Compound	Symmetry	Case	Method	Remark	Result
rock-salt indium nitride	Fm-3m	Va_In⁰ center, supercell of 32 atoms, under nitrogen-rich conditions	PBE+D3(BJ)	doubtful: it includes the strain energy of another functional's geometry	formation enthalpy 4.46 eV
TiNbRu2 (110) surface	Fm-3m	8.7 Å thick	r2SCAN	-	surface energy per unit area 2.25 J/m2